First-principles data

Within DFT-PBEsol, CaPt₂ZnGe (P4/nmm, tetragonal) is found to have a formation energy of -0.76 eV/atom.